We ran DFT (r2SCAN) on orthorhombic CaRhIn2 (Cmcm, orthorhombic) and found that its magnetic moment is 0.00 μB/atom.

We ran DFT (r2SCAN) on the (110) surface of Li2PdSn (F-43m) and found that its work function is 3.96 eV.

When (OF2)(SF6) (Cm) is calculated with r²SCAN+rVV10, the volume is 13.2 Å³/atom.

When cubic Sn17Ge6 (I-43m, cubic) is calculated with DFT (r2SCAN), the density is 5.05 g/cm³, the energy above competing phases is 117 meV/atom and the cohesive energy is 3.30 eV/atom.

We ran r²SCAN+rVV10 on the tetragonal CdZnS2(102) surface (I-42d, tetragonal) and found that its surface energy is 0.62 J/m2.

We ran r²SCAN+rVV10 on orthorhombic ThBiSb (Pnma, orthorhombic) and found that its volume is 30.6 Å³/atom.

When monoclinic Y2Ti2O7 (P21, monoclinic) is calculated with DFT (r2SCAN), the static dielectric constant is 28.9.

We ran r²SCAN with the coupling to phonons on hexagonal Li4Cu3 (P6/mmm, hexagonal) (spin-orbit: if heavy) and found that its Sommerfeld coefficient γ in r2SCAN, with any correction for spin-orbit coupling is 7.23 mJ/(mol K²).

We ran DFT (r2SCAN) on tetragonal Zn7Mn9S16 (P-4, tetragonal) and found that its formation energy is -1.05 eV/atom.

We ran DFT (r2SCAN) on Mo5SiAs2 (I4/mcm) and found that its formation energy is -0.16 eV/atom.

We ran Meep, on r²SCAN+rVV10 with the gap of HSE06 on orthorhombic Fe2RuTe3Se3 (Pmn21, orthorhombic) (gap: HSE06, wavelength: 365, period: 100, width: 27, height: 150) and found that its wire-grid extinction ratio at 365 nm is 54.3 dB and its wire-grid transmittance at 365 nm is 65 %.

When orthorhombic Ba3Al2TiO4(BO3)2F2 (Amm2, orthorhombic) is calculated with DFT (r2SCAN), the electronic permittivity by r2SCAN is 3.43.

We ran hybrid DFT (HSE06) on rhombohedral YIrN2 (R-3m, rhombohedral) and found that its computed least direct gap is 2.82 eV.

We ran DFT (r2SCAN) on rhombohedral La2HgThO6 (R-3m, rhombohedral) (temperature: 300) and found that its mean lattice thermal conductivity with one isotope of each element at 300 K by the Boltzmann equation in r2SCAN is 6.06 W/(m K), its share of the heat-carrying phonons' scattering that is by four-phonon collisions at 300 K by the Boltzmann equation in r2SCAN is 5.1 % and its free path beyond which half of the heat is carried at 300 K by the Boltzmann equation in r2SCAN is 76.7 nm.

We ran hybrid DFT (HSE06) on KMgAlAs2 (P2/m) and found that its volume is 25.4 Å³/atom.

When Y2Ag7O2Br7Cl2 (I4/mmm) (gap: HSE06, wavelength: 198, period: 103, width: 31, height: 154) is calculated with Meep, on r²SCAN with the gap of HSE06, the wire-grid extinction ratio at 198 nm is 43.5 dB and the wire-grid transmittance at 198 nm is 28 %.

When cubic Cd3ZnSe4 (P-43m, cubic) is calculated with Boltzmann equation in r²SCAN+rVV10, the share of the lattice thermal conductivity that is tunnelling between modes at 300 K by the Boltzmann equation in r2SCAN is 3.00 %, the ratio of the best direction's lattice thermal conductivity to the worst's at 300 K by the Boltzmann equation in r2SCAN is 1.00, the lattice thermal conductivity in its worst direction at 300 K by the Boltzmann equation in r2SCAN is 4.99 W/(m K), the mean width of the phonons, as a share of their frequency, at 300 K by the Boltzmann equation in r2SCAN is 2.50 % and the mean lattice thermal conductivity at 300 K by the Boltzmann equation in r2SCAN is 4.99 W/(m K).

We ran linear response in r²SCAN on orthorhombic Y2NbRu2 (Fdd2, orthorhombic) and found that its electron-phonon coupling λ is 0.89.

When rhombohedral NOF3 (R3m, rhombohedral) is calculated with r²SCAN+rVV10, the formation energy is -0.59 eV/atom.

When monoclinic CaMg5Ta2O2N6 (Pm, monoclinic) is calculated with DFT (r2SCAN), the hydrostatic piezoelectric coefficient is 10.8 pC/N, the largest piezoelectric shear coefficient is 124.6 pC/N and the largest coupling of a shear thickness vibration is 60.8 %.

When C10H17 (P-1) is calculated with HSE06+D3, the computed band gap is 3.74 eV.

When tetragonal Mg2ZnSb6 (I4122, tetragonal) is calculated with r²SCAN+rVV10, the magnetic moment is 0.00 μB/atom.

We ran DFT (r2SCAN) on monoclinic SrLaZrTaO4N2 (P21, monoclinic) and found that its electronic permittivity by r2SCAN is 5.99.

We ran r²SCAN+D4 on orthorhombic Pt2Ag5H4 (Cmmm, orthorhombic) and found that its bulk modulus is 76 GPa.